First-principles data

Within r2SCAN+rVV10//rev-vdW-DF2, TaBr* dissociation to Ta* and Br* on the Al-terminated Al3Ta(110) surface (remark: this method puts whole depositions too far uphill) is found to have a reaction energy for separately adsorbed reactants and products of 0.97 eV.

the reaction Si3H8* + Cl* → SiH3SiH2SiH2* + HCl* on Si-terminated TaSi2(10-12) was studied in r2SCAN+rVV10//rev-vdW-DF2 (remark: not checked against measurements), where its reaction energy for separately adsorbed reactants and products equals 0.52 eV.

The etch step *Rh + *Cl → RhCl(g) (the Rh is an adatom, and takes Cl from the terrace) on Rh(111) with a terrace Cl density of 1.0 per nm² (simulation cell with a 0.99 nm² cross-section parallel to the surface) was studied in rev-vdW-DF2//r2SCAN+rVV10 (remark: not checked against measurements; its electronic state is in doubt; r2SCAN+rVV10's magnetism here may be an artefact; the open-shell product is less sure), where its energy of reaction with the products at infinite separation equals 4.34 eV and its desorption energy of the gaseous reaction product equals 4.36 eV.

the TaN(10-11) surface reaction Ta(NH2)Cl4* → Ta(NH)Cl4* + H* (ε phase, N-terminated slab) was studied in optB88-vdW//rev-vdW-DF2 (remark: this method puts whole depositions too far uphill; a bond is so stretched that an adsorbate may be little more than its pieces), where its reaction energy for separately adsorbed reactants and products equals -1.17 eV.

Within rev-vdW-DF2, CH3C(CH2)OH(ads) → CH3C(CH)OH(ads) + H(ads) on the Ru(10-15) surface (remark: not checked against measurements) is found to have a reaction energy for separately adsorbed reactants and products of -0.18 eV.

The reaction H* + H* → H2(g) (recombinative desorption) at two neighbouring top atoms (Ga-H and Ga-H) on hydrogen-covered GaN(0001) (0.75 ML H coverage, 1.05 nm² surface cell) was studied in rev-vdW-DF2//r2SCAN+rVV10 (remark: not checked against measurements), where its E_rxn to fully separated products equals 2.22 eV, its surface reaction energy excluding product desorption equals 2.08 eV and its energy cost of desorbing the gaseous product from the surface equals 0.13 eV.

the reaction MoO2I2* + H* → MoO2I* + HI* on Mo(110) was studied in rev-vdW-DF2 (remark: this method puts whole depositions too far uphill; a bond is so stretched that an adsorbate may be little more than its pieces), where its reaction energy for separately adsorbed reactants and products equals 2.09 eV.

Within r2SCAN+rVV10, the reaction OH* + BuSH → SBu* + H2O (BuSH = butanethiol) on 4H-SiC(0001) slab with every top-layer silicon atom terminated by one OH group (cell footprint 0.98 nm²) (remark: not checked against measurements; on the hexagonally stacked one of this polytype's two terraces) is found to have a ΔE_rxn (separated reactants → adsorbed products) of 0.51 eV, a reaction energy including product desorption, relative to the separated reactants of 0.86 eV and a reaction energy for desorption of the gaseous product of 0.35 eV.

The reaction O-[C4H12NSi]* + Hf(OtBu)4 → O-Hf(OtBu)3* + [C4H12NSi]OtBu (Hf(OtBu)4 = tetrakis(tert-butoxo)hafnium) at a full inhibitor layer of bis(dimethylamino)dimethylsilane (bound by SiMe2(NMe2)2 + H* → SiC4H12N* + C2H7N; 2.1 per nm²), less one molecule per cell, on amorphous SiO2 with 4.1×10¹⁴ OH/cm² (cell footprint 1.45 nm²) was studied in rev-vdW-DF2//r2SCAN+rVV10 (remark: not checked against measurements; one patch of a glass that a learned potential made; the reference layer relaxed to a lower form; the slab has a lower form), where its ΔE_rxn (separated reactants → adsorbed products) equals 0.19 eV and its reaction energy including product desorption, relative to the separated reactants equals 0.30 eV.

Within optB88-vdW//r2SCAN+rVV10, the reaction MoO2Cl2 → MoOCl2* + O* at a full inhibitor layer of acetic acid (bound by AcOH → C2H3O2* + ½ H2; 7.4 per nm²) on clean (110) facet of W (cell footprint 1.48 nm²) (remark: not checked against measurements; the inhibitors move aside, over an unknown barrier) is found to have a ΔE_rxn (separated reactants → adsorbed products) of 0.70 eV.

the reaction AlI* → Al* + I* on Al/Rh-terminated RhAl(110) was studied in rev-vdW-DF2 (remark: this method puts whole depositions too far uphill), where its reaction energy for separately adsorbed reactants and products equals 0.01 eV.

The reaction N-H* + B2H6 → N-B2H5* + H2 (first ligand exchange) on β-Si3N4(0001), surface coverage 6.0 NH2 nm⁻² and 6.0 NH nm⁻² (cell cross-section 1.50 nm² parallel to the surface) was studied in HSE06-D3(BJ)//r2SCAN+rVV10 (remark: not checked against measurements; other bonds change too), where its E_rxn (separated products vs. separated reactants) equals -0.71 eV, its energy of the adsorbed products relative to the separated reactants, before desorption equals -0.79 eV and its energy cost of desorbing the gaseous product from the surface equals 0.08 eV.